crystal; space group; system; method; phonon frequency below which 50% of the heat is carried [cm-1]; phonon frequency below which 90% of the heat is carried [cm-1]
lanthanum zirconium oxide (La2Zr2O7); C2/m, No. 12; 600 K; r2SCAN; 47; 253